Computed values

amorphous WO3, reaction W-O + HBr → W-Br + H-O of one molecule with one W-O bond, at one 1.91 Å bond picked as typical, with the attacked W bonded to 5 O, and the leaving O to 2 W at an angle of 108° to the bond, with the molecule beside it, before it reacts | r2SCAN+rVV10 (remark: a learned potential made the glass; its cells are open ones, with large voids) | distance of the departing oxygen atom from the attacked tungsten atom: 1.91 Å | W–Br_mol distance at the attacked W: 3.22 Å | distance d(Br–H) between the molecule's Br and the H being transferred: 1.49 Å | distance d(O–H) between the leaving and transferred atoms: 3.87 Å